Simulation summary

MnP-type platinum monogermanide (No. 62), (100) facet, thickness t = 8.6 Å / DFT-LDA / γ_surf 1.69 J/m²
Mg4Se3Te (Cm), (010) surface, 6.5 Å film / DFT-LDA (remark: doubtful: it includes the strain energy of another functional's geometry) / γ_surf 0.54 J/m²
FeNiB2 (No. 26), (010) facet, thickness t = 7.8 Å / PET-OMat-S (machine-learned potential) / γ_surf 2.31 J/m²
HfTiO4 (I41md), (110) surface, 9.4 Å film / GGA-PBE (remark: doubtful: it includes the strain energy of another functional's geometry) / γ_surf 0.83 J/m²
TiGeO4 (No. 65), (010) facet, thickness t = 13.0 Å / GGA-PBE / γ_surf 0.72 J/m²
TiGeSi (No. 43), (100) facet, thickness t = 4.9 Å / GGA-PBEsol / γ_surf 1.42 J/m²
zinc zirconate (ZnZrO3) (No. 161), (11-20) facet, thickness t = 10.6 Å / rigid-ion Morse (force field) / γ_surf 2.18 J/m²
BeZnO2 (No. 156), (11-20) facet, thickness t = 4.5 Å / DFT-LDA (remark: doubtful: it includes the strain energy of another functional's geometry) / γ_surf 1.14 J/m²
silicon dioxide (SiO2) (No. 82), (110) facet, thickness t = 18.8 Å / GGA-PBE / γ_surf 1.58 J/m²; vs measured: SiO2 (phase not stated): mean surface energy 0.287 J/m² (surface free energy in vacuo)
Sc2V (No. 187), (11-20) facet, thickness t = 9.4 Å / GGA-PBEsol / γ_surf 1.58 J/m²
aluminum oxide (Al2O3) (No. 148), (11-20) facet, thickness t = 4.8 Å / GGA-PBE (remark: doubtful: it includes the strain energy of another functional's geometry) / γ_surf 1.41 J/m²; vs measured: Al2O3 (phase not stated): mean surface energy 0.905 J/m² (face)
ZrTiN (No. 31), (100) facet, thickness t = 7.8 Å / GGA-PBE (remark: doubtful: it includes the strain energy of another functional's geometry) / γ_surf 2.38 J/m²
KIn3 (Fm-3m), (110) surface, 10.7 Å film / GGA-PBE (remark: doubtful: it includes the strain energy of another functional's geometry) / γ_surf 0.04 J/m²
Ti3CN2 (No. 164), (10-10) facet, thickness t = 7.9 Å / optB88-vdW (remark: doubtful: it includes the strain energy of another functional's geometry) / γ_surf 3.29 J/m²
Pt2Si3 (No. 194), (0001) facet, thickness t = 18.0 Å / PET-OMAD-S (machine-learned potential) / γ_surf 1.30 J/m²
AgCu (R-3m), (11-20) surface, 9.6 Å film / GGA-PBEsol / γ_surf 1.28 J/m²
hafnia (HfO2) (No. 29), (100) facet, thickness t = 5.3 Å / r2SCAN meta-GGA (remark: doubtful: it includes the strain energy of another functional's geometry) / γ_surf 1.47 J/m²
orthorhombic osmium diboride, (100) facet, thickness t = 7.2 Å / GGA-PBE (remark: doubtful: it includes the strain energy of another functional's geometry) / γ_surf 2.68 J/m²
CsPbBr3 (I4/mcm), (100) surface, 4.0 Å film / PET-MAD-S 1.6 (machine-learned potential) / γ_surf 0.22 J/m²
delta-titanium dihydride (No. 225), (110) facet, thickness t = 10.8 Å / r2SCAN meta-GGA / γ_surf 1.72 J/m²
TaMoN (No. 129), (100) facet, thickness t = 7.7 Å / PET-MAD-S 1.6 (machine-learned potential) / γ_surf 3.39 J/m²
ScVAl2 (Pmmm), (110) surface, 9.1 Å film / MACE-MPA-0 (machine-learned potential) / γ_surf 1.18 J/m²
cubic lithium sulphide, (110) facet, thickness t = 10.1 Å / PET-OMAD-S (machine-learned potential) / γ_surf 0.58 J/m²
MgAg2La (Fm-3m), (110) surface, 10.1 Å film / revPBE (remark: doubtful: it includes the strain energy of another functional's geometry) / γ_surf 0.62 J/m²
indium (In) (No. 139), (101) facet, thickness t = 13.5 Å / GGA-PBEsol / γ_surf 0.42 J/m²; vs measured: In (I4/mmm): mean surface energy 0.63 J/m² (generally measured just below melting point)
LiYAlSi2 (Imm2), (100) surface, 4.0 Å film / GGA-PBEsol (remark: doubtful: it includes the strain energy of another functional's geometry) / γ_surf 1.10 J/m²
Al2Ni (No. 164), (11-20) facet, thickness t = 5.6 Å / GGA-PBE / γ_surf 1.43 J/m²
L12 TaCo3 (No. 221), (111) facet, thickness t = 10.4 Å / GGA-PBE (remark: doubtful: it includes the strain energy of another functional's geometry) / γ_surf 2.78 J/m²
hexagonal lanthanum oxysulfide, (10-11) facet, thickness t = 12.4 Å / DFT-LDA (remark: doubtful: it includes the strain energy of another functional's geometry) / γ_surf 0.76 J/m²
cubic gallium(III) arsenide, (110) facet, thickness t = 10.2 Å / MACE-MPA-0 (machine-learned potential) / γ_surf 0.58 J/m²; vs measured: surface energy 0.86 J/m² (zinc-blende, (110) face)
MgZnO2 (No. 123), (110) facet, thickness t = 17.0 Å / r2SCAN+D4 / γ_surf 1.11 J/m²
Ca4PSbO (No. 107), (100) facet, thickness t = 11.3 Å / r2SCAN meta-GGA (remark: doubtful: it includes the strain energy of another functional's geometry) / γ_surf 0.93 J/m²